Calculated properties

* TlPF$_6$ (space group R$\bar{3}$m), biaxially strained by -1% in the ordered crystal's own (0001) plane: PBEsol unit-cell parameter a 5.297 Å, lattice constant c 14.77 Å
* Zn$_2$Cd$_4$Te$_5$S (space group P1): PBEsol B$_0$ 46 GPa
* hcp Al(10$\bar{1}$0) surface, film 14.8 angstroms in thickness: PBE E$_{vac}$ − E$_F$ 4.24 eV; vs experiment: Al (Fm-3m): work function 4.1 eV (metal in Al-SiO2-Si contact)
* GaSb(110) surface, film 4.4 angstroms in thickness: LDA VBM depth below vacuum 4.94 eV; vs experiment: ionisation energy 4.76 eV (single crystal, (110) face, photoelectric threshold)
* Zr$_4$S$_4$TeSe$_3$, two-dimensional structure: PBEsol average nearest-neighbor distance ⟨d$_{NN}$⟩ 2.601 Å, thickness between the outermost atoms 3.312 Å, unit-cell parameter a 7.415 Å, average distance between Se and its 3 nearest neighbours 2.685 Å, average distance between Te and its 3 nearest neighbours 2.904 Å
* tetragonal InAgSe$_2$(110) surface, film 4.4 angstroms in thickness: PBE electron affinity 4.07 eV
* Cs2Pb2Cl3I3 (space group Pmmm): PBEsol volume 42.0 Å^3/atom
* Ga2Al2As3P (space group Fmm2): PET-OMat-S (machine-learned potential) volume 22.9 Å^3/atom